Task: estimate the PBEsol result for InS (space group I4/mcm).
Answer: formation enthalpy -0.4 eV atom⁻¹
Experimentally, InS (Pnnm) has a formation enthalpy of -138.1 kJ/mol (298.15 K).

Task: estimate the r2SCAN result for Hf3ZrCP3 (space group Amm2) (remark: doubtful: it includes the strain energy of another functional's geometry).
Answer: formation enthalpy -1.3 eV atom⁻¹